Simulation summary

With PET-OMAD-S (machine-learned potential), we obtain for CuAg₇ (space group P4/mmm, tetragonal) a bulk modulus K of 117 GPa.

With PET-OMAD-S (machine-learned potential), we obtain for Ti2InS (space group R3m) a bulk modulus K of 103 GPa.

With EAM (force field), we obtain for PtNi₅Fe (space group Imm2, orthorhombic) a bulk modulus K of 181 GPa.

With PET-OMat-S (machine-learned potential), we obtain for YMg₄Ca₅ (space group P4/mmm, tetragonal) a bulk modulus K of 25 GPa.